Computed values

With LAK on r²SCAN geometries, we obtain for an H atom (of a hydroxyl; nearest O at 0.969 and 2.64 Å; its O has Zn at 1.95 Å (which has 4 O), Zn at 2.07 Å (4 O), In at 2.35 Å (6 O)) at interstitial H (charge +1; as a hydroxyl; nearest metals Zn at 2.4 Å, Zn at 2.5 Å, In at 2.7 Å, Ga at 3.5 Å and In at 3.6 Å) in reduced-density amorphous InGaZnO4 (ρ = 5.24 g cm⁻³) (remark: such values missed their lab check, which had only other elements; a learned potential made the glass) a C_Q(²H) of 0.295 MHz and a ηQ of 0.02.